{"formula": "NiPt(11-20)", "sg": "P3m1", "case": "5.3-Å-thick slab", "xc": "PBEsol", "density of states within about 0.2 eV of the Fermi energy [states/eV per atom]": 1.915, "DOS spin polarization near E_F [%]": -59.11, "maximum spin magnetic moment on a single atom [μ_B]": 0.929}
{"formula": "Cs2LiSb", "sg": "Cmcm", "xc": "HSE06", "calculated bandgap energy [eV]": 1.49}
{"formula": "CaMg4NbO6", "sg": "C2/m", "xc": "PBEsol", "average volume per atom [Å3/atom]": 10.4}
{"formula": "scheelite-type europium(II) molybdate(001)", "case": "5.8-Å-thick slab", "xc": "r2SCAN+SOC", "magnetic moment [μ_B/atom]": 1.16}